DFT results

Formula & System & Method & Remark & Rh 3d5/2 BE (vs. E_F, one-point calibration to experiment) [eV] & Rh 3d5/2 binding energy shift relative to the substrate peak [eV] \\
\hline
clean Rh(111) & surface Rh atom (bonded to 9 Rh, and to 2 C of the adsorbate; 0.2 Å above the adsorbate-free surface's top heavy atom) beside the adsorbed product of the step Et* → CH2=CH2* + H* (earlier: Et is adsorbed alone), coverage 1.01 per nm² & RPBE ΔSCF on r²SCAN+rVV10 geometries & the product may have lower forms & 307.21 & -0.01 \\